DFT results

Compound; Symmetry; Case; Method; Remark; Result
bismuth oxyselenide (Bi2O2Se); I4/mmm, no. 139; cleavage fracture on (101) planes, anti-ThCr2Si2-type structure, cut between atomic planes 1.10 Å apart, with Bi outermost on both sides; r2SCAN meta-GGA; -; "traction at a rigid opening displacement of 1.4 Å 6.35 GPa; traction at a rigid opening displacement of 1.9 Å 3.82 GPa; traction at a rigid opening displacement of 2.6 Å 1.74 GPa; traction at a rigid opening displacement of 3.6 Å 0.53 GPa"
tantalum(III) nitride (TaN); P-6m2, no. 187; (10-10) cleavage through a layer of substitutional Re on Ta sites, WC-type lattice, Re density 2.95 nm⁻² or 1 in 4 primitive plane cells, charge-neutral cell, cut between atomic layers 1.70 Å apart, exposing N on one side and Ta on the other; r2SCAN meta-GGA; r2SCAN probably overstates the clean faces' magnetism; traction at a rigid opening displacement of 2.2 Å 2.47 GPa